DFT results

Within r2SCAN, fcc copper is found to have a density of states within about 0.2 eV of the Fermi level of 0.280 states/eV per atom and a mean Fermi velocity of 11.59 10⁵ m/s.